DFT results

crystal, symmetry, case, theory, result
B32 InNa, -, "(110) surface, top layer InNa, then InNa", r2SCAN, outer atoms move out from slab middle (Na) 0.58 Å; outer atoms move out from slab middle (In) -0.05 Å
wolframite-type MoZnO4, -, "(111) surface, top layer O, then O", r2SCAN, outer atoms move out from slab middle (O) 0.14 Å
In3SbTe2, Immm, "(001) surface, top layer half a layer of InSb, then In", r2SCAN+rVV10, outer atoms move out from slab middle (In) -0.25 Å; outer atoms move out from slab middle (Sb) 0.07 Å
VAgF6, P42/mcm, "(102) surface, top layer F, then F and F", r2SCAN, outer atoms move out from slab middle (F) -0.46 Å
Ca2VN3, C2/c, "(10-1) surface, ending in CaV over CaN2", r2SCAN, outer atoms move out from slab middle (Ca) -0.59 Å; outer atoms move out from slab middle (V) -0.06 Å
α-Zr, P63/mmc, "(10-11) surface, top layer Zr, then Zr", r2SCAN, outer atoms move out from slab middle (Zr) -0.11 Å
Y5S7, C2/m, "(101) surface, top layer S, then S, S and Y", r2SCAN, outer atoms move out from slab middle (S) -0.25 Å
NbBr4, C2/m, "(100) surface, top layer Br, then Br and 2 Br", r2SCAN+rVV10, outer atoms move out from slab middle (Br) 0.03 Å
6H-SiC, -, "(10-10) surface, top layer half a layer of SiC, then SiC", r2SCAN, outer atoms move out from slab middle (Si) -0.19 Å; outer atoms move out from slab middle (C) -0.16 Å
Ca3Ir4Ge4, I-43m, "(110) surface, ending in half a plane of Ca over Ge", r2SCAN, outer atoms move out from slab middle (Ca) -0.34 Å
Sr3In2O6, I4/mmm, "(103) surface, ending in Sr over 2 O", r2SCAN, outer atoms move out from slab middle (Sr) -0.25 Å
C-type Ho2O3, -, "(201) surface, top layer O, then Ho, HoO2, 2 O and O", r2SCAN, outer atoms move out from slab middle (O) -0.07 Å